Simulation summary

Formula	Symmetry	System	Theory	Result
Ti<sub>4</sub>Mg<sub>3</sub>	I4/mmm, #139	-	MACE-MPA-0 (machine-learned potential)	elastic tensor component C<sub>44</sub> 47.40 GPa; Voigt-Reuss-Hill Poisson ratio ν<sub>VRH</sub> 0.331; polycrystalline longitudinal sound velocity 5.651 km/s; transverse elastic wave velocity in the polycrystal 2.842 km/s; Θ<sub>D</sub> (elastic) 354.9 K
Ca4H6BrCl	C2/m	+3% uniaxial strain along [010], other dimensions held	B3PW91	theoretical band gap E<sub>g</sub> 3.05 eV
C14H12O8S4	P-1	at 1.5 GPa	r²SCAN+D4	hole effective mass m<sub>h</sub>* harmonically averaged over directions 1.802 m₀
B<sub>4</sub>NP<sub>2</sub>As	Pmm2, #25	pressure: 3 GPa	r²SCAN+D3(BJ)	maximum first-shell bond length around phosphorus 2.005 Å; relative volume change -8.392 %